Calculations on orthorhombic ZnTeO₄ (space group No. 65) with r2SCAN meta-GGA yield a bulk elastic modulus of 146 GPa.

Calculations on orthorhombic WRuB₄ (space group No. 51) with r2SCAN meta-GGA yield a modulus of rigidity of 255 GPa and a Young's modulus E of 604 GPa.

Calculations on monoclinic LaTaO₄ (space group No. 14) with r²SCAN, under hydrostatic pressure yield a hydrostatic bulk modulus of 135 GPa.

Calculations on AlB2-type YB2 (space group P6/mmm) with r2SCAN meta-GGA yield a modulus of rigidity of 158 GPa and a Young's modulus E of 360 GPa.

Calculations on monoclinic Cu₂Ta₄O₁₁ (space group No. 15) with Meep, on r²SCAN+U with the gap of HSE06 yield a wire grid polarizer contrast ratio at 193 nm of 39.3 dB and a wire-grid transmittance T at λ = 193 nm of 26 %.

Calculations on tetragonal Al₂WO₆ (space group No. 136) with r2SCAN meta-GGA yield a r2SCAN electronic dielectric constant of 4.49.

With r²SCAN+U, we obtain for Bi2FeCrO6 (space group R3) a largest atomic magnetic moment of 3.93 Bohr magnetons, a magnetization of 0.19 T and an energy of the lowest non-ferromagnetic order relative to the ferromagnetic state of -29 meV per magnetic atom.

With DFT (PBEsol), we obtain for hexagonal Zr₂BS (space group No. 194) a modulus of rigidity of 108 GPa and a Young's modulus E of 262 GPa.